First-principles data

free-standing (011) slab of monoclinic (P21/c) HfO2 with 10 cation layers, clean slab | r2SCAN+rVV10 (remark: not checked against measurements) | CN_eff (cation layer 1 from the surface, two-face average): 5.3 | CN_eff (cation layer 2 from the surface, two-face average): 6.4 | CN_eff (cation layer 3 from the surface, two-face average): 6.8 | CN_eff (cation layer 4 from the surface, two-face average): 6.8 | CN_eff (cation layer 5 from the surface, two-face average): 6.8
freestanding Hf0.5Zr0.5O2 membrane with (011) faces and 8 cation layers, derived from the polar oIII polymorph (Pca2_1), polar c axis, alternating Hf and Zr planes, 1 O per 37 Å² cell on each surface replaced by 2 Cl apiece, surfaces labeled by the as-cut polarization | r2SCAN+rVV10 (remark: not checked against measurements; the film left that phase as it relaxed, and what it became depends on the search) | layer-resolved ECoN, cation layer 1 from the positive (P+) polar surface: 5.8 | layer-resolved ECoN, cation layer 2 from the positive (P+) polar surface: 6.9 | layer-resolved ECoN, cation layer 3 from the positive (P+) polar surface: 6.4 | layer-resolved ECoN, cation layer 4 from the positive (P+) polar surface: 6.4 | layer-resolved ECoN, cation layer 5 from the positive (P+) polar surface: 6.4 | layer-resolved ECoN, cation layer 6 from the positive (P+) polar surface: 6.4
free-standing (100) slab of monoclinic (P21/c) ZrO2 with 4 cation layers, clean slab | r2SCAN+rVV10 (remark: not checked against measurements) | CN_eff (cation layer 1 from the surface, two-face average): 5.2 | CN_eff (cation layer 2 from the surface, two-face average): 6.7
(11-20) slab in vacuum with 7 cation layers cleaved from bulk wurtzite AlN (space group P6_3mc), clean slab | r2SCAN+rVV10 (remark: not checked against measurements) | CN_eff (cation layer 1 from the surface, two-face average): 3.0 | CN_eff (cation layer 2 from the surface, two-face average): 4.0 | CN_eff (cation layer 3 from the surface, two-face average): 4.0 | CN_eff (cation layer 4 from the surface, two-face average): 4.0